Simulation summary

clean (110) facet of W, reaction MoCl5 → MoCl4* + Cl* at a full inhibitor layer of acetic acid (bound by AcOH → C2H3O2* + ½ H2; 7.4 per nm²), 1.48 nm² slab cell, gas phase at 10 Pa | transition-state theory on optB88-vdW//r²SCAN+rVV10 (remark: not checked against measurements; each molecule is taken to wait as the bound ion; from a constrained structure, not a true saddle; the adsorbed precursor is ionized, so this holds only at about one per cell; the inhibitors move aside, over an unknown barrier; with estimated vibrations) | log10[k(400 °C)/s⁻¹] for the adsorbed precursor state reacting -20.6